Simulation summary

NbHfB2 (Amm2) by DFT (PBEsol) → heat of formation -0.81 eV atom⁻¹